Calculated properties

tetragonal Fr$_2$TaOCl$_5$ (No. 107) by PBEsol (remark: doubtful) -> direction-averaged hole mass m$_h$ (harmonic mean) 1.925 m₀
monoclinic MgHgZn$_2$Se$_4$ (No. 8) by PBEsol -> direction-averaged hole mass m$_h$ (harmonic mean) 0.277 m₀, shear modulus (VRH average) 19.29 GPa, polycrystalline Young's modulus (Hill) 51.82 GPa, VRH Poisson's ratio 0.343, polycrystalline longitudinal elastic wave velocity v$_l$ 3.792 km/s, polycrystalline shear wave velocity 1.852 km/s
cubic NaBa$_2$O$_6$At (No. 225) by HSE06 (remark: doubtful) -> direction-averaged hole mass m$_h$ (harmonic mean) 1.737 m₀
Rb2KAg3C6 (C2/m) by TM -> direction-averaged hole mass m$_h$ (harmonic mean) 1.019 m₀, enthalpy of mixing ΔH$_{mix}$ from the P4/mmm end members KAgC$_2$ and RbAgC$_2$ 2.849 meV atom⁻¹